Computed values

monoclinic ScInN2 in Cm, monoclinic by HISS → calculated band gap 3.25 eV
trigonal HfTiSe2Te2 in P3m1, trigonal, under biaxial strain of -2% in the (0001) plane by r2SCAN-L → calculated band gap 0.00 eV
SrYScTe4 in P2/m, +2.4% biaxial strain in the (001) plane, other dimensions held by QSGW → calculated band gap 1.85 eV
B2 MnPd in Pm-3m, cubic, under biaxial strain of -2.4% in the (001) plane by rev-vdW-DF2 (remark: not the ground state) → calculated band gap 0.00 eV; vs expt.: unstrained MnPd (P4/mmm): band gap 0 eV (metallic, no gap)
Cd2PtAg in P4/mmm by HISS+SOC → calculated band gap 0.00 eV
tetragonal Hf3Ru2Pt in P4/mmm, tetragonal by HSE06 → calculated band gap 0.00 eV
rhombohedral Au3Ag2Sn in R32, rhombohedral, in the Au3In2Sn lattice by r2SCAN → calculated band gap 0.00 eV
cubic Mg3HgS4 in P-43m, cubic, pressure: 1 GPa by GW (G₀W₀@PBE) → calculated band gap 3.27 eV
MgCdS2 in R3m, -0.75% biaxial strain in the (0001) plane by PBEsol → calculated band gap 1.81 eV
Y2CN2O2 in P-3m1, -1.5% biaxial strain in the (0001) plane by HSE06 → calculated band gap 5.25 eV
triclinic MgCdGe2P3As in P1, triclinic, under uniaxial strain of +3% in the [010] direction by B1WC → calculated band gap 1.77 eV
3R-MoTe2, pressure: 1.5 GPa by r2SCAN+rVV10 → calculated band gap 0.79 eV; vs expt.: MoTe2 (phase not stated) at ambient pressure: band gap 1.0 eV (bulk)
monoclinic Sc2InAlN4 in Pm, monoclinic by GW (G₀W₀@HSE06) → calculated band gap 3.09 eV
Al3AsSb2 in I-4m2, +3% uniaxial strain along [001] by HSE06 → calculated band gap 1.55 eV
trigonal Te in P3121, trigonal, +4.5% shear deformation between [0001] and [1-100] by HSE03 → calculated band gap 0.56 eV; vs expt.: unstrained Te (hexagonal, P3121): band gap 0.32 eV (electrical conductivity)
orthorhombic MoTaW4 in Cmmm, orthorhombic by optB88-vdW → calculated band gap 0.00 eV
monoclinic TaNb3AsP3 in Cm, monoclinic by HSE06 → calculated band gap 0.00 eV
orthorhombic Al2NP in Pmc21, orthorhombic, pressure: 4 GPa by DD-RSH-CAM → calculated band gap 1.46 eV
LuMoO4Br in P-1, -0.8% uniaxial strain along [001] by PBEsol → calculated band gap 1.84 eV
rhombohedral Na3TiF7 in R3m, rhombohedral by evGW@r2SCAN → calculated band gap 10.90 eV
HfZrPtS6 in Cm by rVV10 → calculated band gap 0.99 eV
B1 MgSe, under uniaxial strain of +1.2% in the [001] direction by HSE06 → calculated band gap 2.56 eV; vs expt.: unstrained MgSe (zinc blende, F-43m): band gap 4.05 eV (300 K)
rhombohedral MoSTe in R3m, rhombohedral, under biaxial strain of +1% in the (0001) plane by B1WC → calculated band gap 1.12 eV
monoclinic Bi2TlO4F in C2/m, monoclinic by B3PW91 → calculated band gap 3.01 eV
SrHfO3 in R-3c by r2SCAN → calculated band gap 4.72 eV; vs expt.: SrHfO3 (cubic perovskite, Pm-3m): band gap 6.1 eV
cubic BaTiO3 in Pm-3m, cubic by DD-RSH-CAM → calculated band gap 4.17 eV; vs expt.: band gap 3.41 eV (thermal gap from high-temperature equilibrium conductivity (above 600 C), conductivity minimum vs PO2)
Au4Se4Br3F in P1 by PBEsol → calculated band gap 0.67 eV
Sr4Ag in Pm-3m by LDA → calculated band gap 0.00 eV
tetragonal Be4SeTe3 in P-4m2, tetragonal, pressure: 2 GPa by r2SCAN → calculated band gap 2.23 eV
Sr2SnSiO6 in P21 by GW (G₀W₀@HSE06) → calculated band gap 5.55 eV
LiCN in Pnma by HSE06 → calculated band gap 7.47 eV
rhombohedral B4PAs2Sb in R3m, rhombohedral, under biaxial strain of +0.5% in the (11-20) plane by HSE06 → calculated band gap 1.09 eV